DFT results

BiSbSeTe2, sheet, two layers, turned 180°, Te over Sb; LDA (remark: doubtful); conduction band minimum below the vacuum level: 4.72 eV
sinoite (Si₂N₂O); r²SCAN; hole effective mass (harmonic mean over directions): 2.507 mₑ
La₂Br₃Cl₃ (#147), 2/2 superlattice; GGA-PBEsol; calculated VBM–CBM gap: 3.55 eV
Sb₂SeTe₂, atomically thin sheet, bilayer, 0° twist, Se atop Sb; HSE (remark: doubtful); conduction band minimum below the vacuum level: 3.97 eV
Ga₂AsP (#10), 1/1 superlattice; GGA-PBE; V/N: 22.5 A^3/atom
PbCdSeS (#160); HSE; calculated VBM–CBM gap: 1.27 eV
Fe4NiPtB6 (Amm2), 1 + 1 superlattice; GGA-PBE (remark: doubtful: the average over energy may be far from the value at the Fermi level itself, and can even change the other way); mean density of states in a window of roughly ±0.4 eV centred on EF: 0.549 states/eV per atom; spin polarization near EF: -25.11 %
NbS₂, atomically thin sheet, parallel bilayer, S-on-S stacking; r²SCAN; calculated VBM–CBM gap: 0.00 eV
YAl₂SiGe (#156), 1/1 superlattice; GGA-PBEsol; density: 4.052 g/cm^3; ⟨dNN⟩: 2.591 Å; lattice constant a: 4.202 Å; unit-cell edge length c: 6.528 Å; mean separation ⟨d⟩ between germanium and its 4 closest neighbors: 2.531 Å; mean separation ⟨d⟩ between silicon and its 4 closest neighbors: 2.501 Å
Ta₂VN₃ (#174); GGA-PBE (remark: doubtful); mean density of states in a window of roughly ±0.4 eV centred on EF: 0.205 states/eV per atom
NaBiTe₂ (#141); r²SCAN; electron band mass: 0.07 mₑ
PtTe₂, atomically thin sheet, parallel-stacked bilayer with Te directly above non-interfacial Te; PBE+D3(BJ); mean density of states in a window of roughly ±0.2 eV centred on EF: 0.299 states/eV per atom; bilayer binding energy: 0.719 J/m2